* Mo₄SSe₇ (P3m1, trigonal), (0001) biaxial strain, ε = -1%: HSE06@PBE calculated minimum direct band gap 1.479 eV
* RuB₂ (Pmmn, orthorhombic), ε_biax = +2.4% in the (001) plane, all other strains zero: DFT (PBEsol) min. optical phonon freq. at Γ (imag. as negative) 128.8 cm-1
* Sb₂S₃, free-standing 2D crystal: LAK valence band maximum below the vacuum level 5.47 eV
* Al₂PSb (R3m, rhombohedral): DFT (PBEsol) (remark: without LO-TO splitting) top zone-centre optical mode 414 cm-1
* Pt₂AgZn (Pmmm, orthorhombic), (100) biaxial strain, ε = -2%: PET-MAD-S 1.6 (machine-learned potential) strain energy per atom 7.849 meV per atom, average in-plane stress (tensile positive) -4.060 GPa
* Mg₃CdO₄ (Pm3̄m, cubic): r2SCAN meta-GGA calculated VBM–CBM gap 1.83 eV
* Zr₂S₃Se (Cm, monoclinic): DFT-LDA volume 21.6 Å³ per atom
* vesignieite (BaH₂Cu₃V₂O₁₀) (C2/m, monoclinic), ε_biax = +2% in the (010) plane, all other strains zero: DFT (PBEsol) calculated VBM–CBM gap 0.00 eV